When RuCp2 adsorbed on amorphous SiO2 with 4.1 Si-CH3 per nm² (associative (non-dissociative) adsorption at 0.69 nm⁻²) is calculated with RPA@PBEsol//r2SCAN+rVV10 (remark: not checked against measurements; one small patch, and a learned potential made the glass), the adsorption energy, defined as E(adsorbate/surface) − E(surface) − E(free adsorbate) is -0.40 eV.